{"compound": "CuMnTe₄ (101̄) surface", "space_group": "P2/m", "system": "top layer Te, then Cu", "method": "r2SCAN+rVV10", "work function [eV]": 4.8}
{"compound": "VCo₂Ni (101̄1) surface", "space_group": "R3̄m", "system": "top layer 2 Co, then VCo", "method": "DFT-r2SCAN", "work function [eV]": 4.7}
{"compound": "HfZrN (101̄0) surface", "space_group": "P3m1", "system": "top layer a half-occupied layer of Zr, then Hf", "method": "DFT-r2SCAN", "work function [eV]": 3.7}
{"compound": "CrMn₂GeC (110) surface", "space_group": "I4/mcm", "system": "top layer Mn, then Cr₂C₂", "method": "DFT-r2SCAN", "work function [eV]": 4.4}